Computed values

Sr-terminated SrZrO<sub>3</sub>(010) (orthorhombic perovskite structure) with a Nb(110) overlayer | r2SCAN+rVV10 (remark: this method failed a lab check: a work of adhesion's change between two substrates) | interface separation energy: 1.30 J m-2 | work of adhesion W<sub>ad</sub> (at most 2γ_metal): 1.30 J m-2 | θ<sub>c</sub>: 118 deg
BaF<sub>2</sub>(110)/InTaO<sub>4</sub>(110) junction | r2SCAN+rVV10 | work of separation per unit area: 0.628 J m-2 | shortest film–substrate distance: 2.05 Å | interface dipole potential: -1.58 eV
P-3m1 TiSe2(0001) on P63/mmc Pm(0001), fit 2 | r2SCAN+rVV10 | work of separation per unit area: 2.83 J m-2 | shortest film–substrate distance: 2.99 Å | contact potential difference: 2.30 eV
Na<sub>2</sub>S(110) on a KCl(100) substrate | r2SCAN+rVV10 with HSE06 band edges | VBM of Na<sub>2</sub>S relative to KCl: 2.49 eV | CBM of Na<sub>2</sub>S relative to KCl: -0.523 eV
Mg<sub>2</sub>SiO<sub>4</sub>(100) (olivine structure) with a V(110) overlayer | r2SCAN+rVV10 (remark: this method failed a lab check: a work of adhesion's change between two substrates) | interface separation energy: 1.36 J m-2 | work of adhesion W<sub>ad</sub> (at most 2γ_metal): 1.36 J m-2 | θ<sub>c</sub>: 122 deg
LaScO<sub>3</sub>(100) (orthorhombic perovskite structure) with a Zr(0001) overlayer | r2SCAN+rVV10 with HSE06 band edges | electron Schottky barrier: 1.44 eV
Pm-3m HfIr3(100) on Fm-3m PaAs(100) | r2SCAN+rVV10 | work of separation per unit area: 5.12 J m-2 | shortest film–substrate distance: 2.73 Å | contact potential difference: 1.86 eV
polar orthorhombic ZrO<sub>2</sub>(100)/Si<sub>2</sub>N<sub>2</sub>O(110) junction, fit 2 | r2SCAN+rVV10 | work of separation per unit area: 2.68 J m-2 | shortest film–substrate distance: 1.66 Å | interface dipole potential: -0.575 eV